Simulation summary

With r2SCAN meta-GGA, we obtain for InGa<sub>2</sub>P<sub>3</sub> in P3m1, #156 a hole conductivity effective mass (directional harmonic mean) of 0.229 m_e.